First-principles data

## Sr₃IrO₆ (R3̄)
r²SCAN results
me* in the ab plane: 5.8 m_e
electron m* (∥ c): 6.8 m_e

## K₂SeI₂Br₄ (I4/m)
r2SCAN + SOC results
r2SCAN-calculated gap including spin-orbit effects: 1.59 eV